PBEsol run on InGa4As4Sb(1 0 0) slab [Imm2], 6.2 Å film (remark: doubtful) finished: E_vac − EF = 4.7 eV
LDA run on Fe2Co3, (0001)-cut slab, about 10 Å thick ({111} on the underlying cubic axes) (remark: not the ground state) finished: E_vac − EF = 5.5 eV
r²SCAN run on face-centered cubic Ru(1 1 0) slab, 4.0 Å film finished: E_vac − EF = 4.4 eV; vs experiment: Ru (hexagonal close packed, P63/mmc): work function 4.71 eV
LDA run on MoNiB2(0 1 0) slab [P21/m], 7.6 Å film finished: E_vac − EF = 5.1 eV
PBEsol run on Zr2TiN(0 1 0) slab [Immm], 8.1 Å film finished: E_vac − EF = 3.4 eV
r²SCAN+SOC run on WPt5(1 0 0) slab [Cmmm], 7.8 Å film finished: E_vac − EF = 5.4 eV
r²SCAN run on RhCo3Pt, (11-20)-cut slab, about 8 Å thick, with Cu for the outermost Rh finished: E_vac − EF = 4.7 eV
HSEsol run on ScHf3C2S2(11-20) slab [P3m1], 8.4 Å film finished: E_vac − EF = 3.4 eV
HSE06 run on Sc4InSnC2(11-20) slab [P-6m2], 6.6 Å film finished: E_vac − EF = 2.8 eV
HSE06 run on Y4AuCu2Zn(10-10) slab [R-3m], 7.1 Å film finished: E_vac − EF = 3.1 eV
HSE06 run on AgAu3Sn [C2/c], (110) surface, 9.1 Å film finished: E_vac − EF = 4.6 eV
r²SCAN run on NiPS(0 1 0) slab [P21/c], 5.5 Å film finished: E_vac − EF = 5.3 eV
PBEsol run on TiRh8 [I4/mmm], (110) surface, 5.7 Å film finished: E_vac − EF = 4.9 eV
PBEsol run on YSc2Pd4In(10-10) slab [R-3m], 4.0 Å film finished: E_vac − EF = 3.3 eV
LDA run on Sc5Ru4Ga(1 1 0) slab [P4/mmm], 9.1 Å film finished: E_vac − EF = 3.9 eV
BLYP run on CaAg4Zn2(1 0 1) slab [I4/mmm], 12.5 Å film finished: E_vac − EF = 3.9 eV
r²SCAN run on Ta3Te4 [P63/m], (0001) surface, 5.3 Å film finished: E_vac − EF = 4.5 eV
HISS run on LaCoGe2(0 0 1) slab [Cmcm], 8.4 Å film (remark: doubtful: the k-mesh, or the interpolation on it, may be too coarse) finished: E_vac − EF = 4.0 eV
PBEsol run on BaCa2Au2(0 1 0) slab [Cmc21], 14.6 Å film finished: E_vac − EF = 2.7 eV
HSE06 run on FeCoSi(10-10) slab [P-62m], 5.1 Å film (remark: doubtful) finished: E_vac − EF = 4.3 eV
r²SCAN run on NbMo3(0001) slab [R-3m], 5.5 Å film finished: E_vac − EF = 3.8 eV
HSE06 run on Pd2Ni, (001) film, about 12 Å thick ({110} on the underlying cubic axes) finished: E_vac − EF = 4.2 eV
PBEsol run on CuZn2Al, (100)-cut slab, about 9 Å thick (on the ordered crystal's own axes), with Ga for the outermost Al finished: E_vac − EF = 4.5 eV
LDA run on VTeSe4 [C2/m], 2D sheet, 1 layer finished: E_vac − EF = 5.6 eV